DFT results

At the HSE level, the Al–F complex (Al_Hf–F_O) in monoclinic hafnia (space group P21/c) (charge +1, spin 1/2, on the O site with 3 Hf at a mean 2.08 Å, about C1 symmetry, nucleus: O with 1 Al at 1.94 Å and 3 Hf at 2.23 to 2.67 Å, 2.4 Å from the atom with the most spin) (remark: a lower, rearranged state exists) shows a principal component of A(¹⁷O) with the smallest absolute value of -2.54 MHz, an intermediate-magnitude principal value of the ¹⁷O hyperfine tensor of -2.63 MHz, a ¹⁷O HFC principal value Aii (greatest in magnitude) of -89.2 MHz and a core contribution to the ¹⁷O Fermi contact term of 24.6 MHz.
At the HSE level, the Al–F complex (Al_Si–F_i) in quartz (silica) (space group P3221) (charge +1, spin 1/2, about C1 symmetry, nucleus: O with 1 Si at 1.66 Å and 1 Al at 1.74 Å, with the most spin) (remark: a lower, rearranged state exists; HSE06, which gave the structure, may spread the hole too far) shows a principal component of A(¹⁷O) with the smallest absolute value of 50.0 MHz, an intermediate-magnitude principal value of the ¹⁷O hyperfine tensor of 50.8 MHz, a ¹⁷O HFC principal value Aii (greatest in magnitude) of -205 MHz and a core contribution to the ¹⁷O Fermi contact term of 71.5 MHz.
At the HSE level, Cu replacing Hf in ordered Hf0.5Zr0.5O2 (space group Pc) (polar orthorhombic phase, Hf and Zr in alternate (001) planes, charge -1, spin 1, about C1 symmetry, nucleus: O with 2 Zr at 2.07 to 2.17 Å and 1 Hf at 2.15 Å, 2.44 Å from the atom with the most spin) shows a principal component of A(¹⁷O) with the smallest absolute value of -2.06 MHz, an intermediate-magnitude principal value of the ¹⁷O hyperfine tensor of -2.69 MHz, a ¹⁷O HFC principal value Aii (greatest in magnitude) of -13.5 MHz and a core contribution to the ¹⁷O Fermi contact term of 3.01 MHz.
According to HSE, a magnesium divacancy (V_Mg–V_Mg) in magnesium oxide (space group Fm-3m) (charge -2, spin 1, about D2h symmetry, nucleus: O with 6 Mg at 2.09 to 2.16 Å, 2.68 Å from the atom with the most spin, mean of 2 alike) has a principal component of A(¹⁷O) with the smallest absolute value of -0.50 MHz, an intermediate-magnitude principal value of the ¹⁷O hyperfine tensor of -0.51 MHz, a ¹⁷O HFC principal value Aii (greatest in magnitude) of -26.9 MHz and a core contribution to the ¹⁷O Fermi contact term of 7.35 MHz.